We ran r²SCAN on CeCo3B2 in P6/mmm and found that its lattice parameter a is 5.025 Å and its unit-cell parameter c is 2.974 Å. When it is measured, a = 5.057 Å (298 K).
We ran GGA-PBEsol on the (10-10) face of CrFe3Sb4 in P-3m1 (3.4 Å slab) and found that its average DOS within approximately ±0.2 eV of the Fermi level is 0.832 states/eV per atom, its spin polarization near the Fermi level is -49.53 % and its max. atomic spin moment m_s is 3.564 μB.
We ran MACE-MPA-0 (machine-learned potential) on Pb substituting for Ta (Pb_{Ta}) (site 2 of 2) in SrTa4O11 in P6_322 (sublattice concentration 1/8) and found that its energy of substitution is 8.15 eV.
When Be substituting for Sn (Be_{Sn}) in Mn3Sn in P6_3/mmc (sublattice concentration 1/6) is calculated with HSE, the average DOS within approximately ±0.4 eV of the Fermi level is 0.479 states/eV per atom, the spin polarization near the Fermi level is -55.84 %, the total spin moment per cell is 76.03 μB and the max. atomic spin moment m_s is 4.325 μB.
When Ca3Mg2Al7 in C2/m is calculated with MS-B86bl (remark: doubtful: it includes the strain energy of another functional's geometry), the enthalpy of formation is -0.19 eV/atom.
When Rh21NiPt2 in Immm is calculated with GGA-PBEsol, the magnetic moment is 0.04 Bohr magnetons per atom.
When V4Co5Pd in Cm is calculated with PET-OMat-S (machine-learned potential), the bulk modulus is 196 GPa.
When the (0 1 0) face of Au7Ag5 in C2/m (8.6 Å slab) is calculated with DFT-LDA, the computed electronic band gap is 0.00 eV.
When Pt substituting for Cu in AuCuGa2O4 in P-6m2 (1 in 4) is calculated with LDA+U (remark: doubtful: the moment doesn't fit the electron count, so bands are partly filled on this k-mesh), the total spin moment per cell is 0.821 μB and the max. atomic spin moment m_s is 0.268 μB.
We ran GGA-PBEsol on O substituting for F (O_{F}) in AgF3 in Im-3 (sublattice concentration 1/24) and found that its energy of substitution is 2.73 eV.
We ran r²SCAN on neutral interstitial Na (Na_{i}) in Na2CdSnO4 in P2/m (32-atom supercell) and found that its maximum host-atom displacement is 0.579 Å.
We ran HISS on BaV2F12 in P1 and found that its computed lowest direct bandgap is 5.818 eV.